First-principles data

According to CCSD(T)//PBE0-D3(BJ), the gas-phase reaction TaF4(NHMe) → TaHF4 + HN=CH2 (remark: not checked against measurements; the saddle lies below the separated products) has an activation enthalpy at 298 K (one step) of 198.7 kJ/mol.
According to r²SCAN, an O atom (bonded to 1 In, 1 Ga and 2 Zn; 3.08 Å from the defect) at interstitial H (charge -1; as H on metal; nearest metals Zn at 1.7 Å, Ga at 1.7 Å, Zn at 2.8 Å, Zn at 2.9 Å and Ga at 3.1 Å) in a-In–Ga–Zn–O with cation ratio In:Ga:Zn = 5:1:3 (remark: such values missed their lab check; a learned potential made the glass; usually not the lowest form at this charge; includes a lasting rearrangement of the glass) has a quadrupole coupling C_Q of ¹⁷O of 2.23 MHz and a field-gradient asymmetry η of 0.74.
At the HSE06 level, P on N's site in beta-Si3N4 (space group P63/m) (on the N site with 3 Si neighbours at a mean 1.73 Å, net spin 0 μB at charge +2 and 1 μB at charge +1) (remark: one charge is never the lowest (negative U)) shows a transition level above valence band (+2/+1) of 1.65 eV and a transition level below conduction band (+2/+1) of 4.11 eV.
According to r2SCAN with semicore states, an In atom (bonded to 6 O at 2.14 to 2.29 Å) in melt-quenched amorphous InGaZnO₄ (quench rate 3 K/ps) (undefected host, quenched structure no. 8) (remark: such values missed their lab check, which had only other elements; a learned potential made the glass) has a quadrupole coupling C_Q of ¹¹⁵In of 148 MHz.
According to harmonic transition-state theory on RPBE//rev-vdW-DF2, the reaction Ru(C6H6)(chd)* → Ru(chd)* + C6H6* on Ru(0001) precovered with 1.3 chd per nm² (1.59 nm² cell, chd: 1,3-cyclohexadiene) (remark: the search may have missed a lower arrangement of the layer; the path may rise further; any barrier to entering the layer is left out; only an estimate, as no saddle converged; may be too fast, as any rise to the separated fragments isn't counted) has a log10 of the reaction probability per collision from the gas (300 °C, if the layer doesn't block it) of -23.6.
At the B3LYP-D4/C-PCM level, the fifth intermediate in the aqueous cleavage of the Si-N bond of Si(NH2)2F-NHSiH3 (a cluster model of silicon nitride) by HF (6 further explicit waters, etchant at 1 mol/L, associative path; at this point: adduct) shows a Si-N distance (bond to the leaving group) of 1.923 Å, a Si-O distance (new bond) of 1.716 Å and an angle between the new bond and the bond to the leaving group of 94 degrees.
At the r2SCAN-D4//ωB97X-D3(BJ) level, neutral loss of OH on electron ionization of gaseous Pb(OH)₃ (products: Pb(OH)₂⁺ + OH + 2 e⁻) (remark: not checked against measurements) shows a thermochemical threshold energy at 0 K of 10.35 eV.
At the r2SCAN + transition-state theory with r2SCAN vibrations level, Pd(ads) on the MnP-type PdSi(011) surface (Si termination) (ideal surface with the energetically preferred termination) (remark: this method missed its lab check on pure metals' adatoms; this ideal face wouldn't be stable in equilibrium) shows a log10 of the defect's own diffusion coefficient in cm²/s at 300 °C (along [100]) of -8.7, a log10 of the surface mass-transport diffusivity δD in cm³/s at 100 °C (along [100], stoichiometric crystal) of -36.3, a log10 of the surface mass-transport diffusivity δD in cm³/s at 300 °C (along [100], stoichiometric crystal) of -26.8 and a log10 of the surface mass-transport diffusivity δD in cm³/s at 400 °C (along [100], stoichiometric crystal) of -24.2.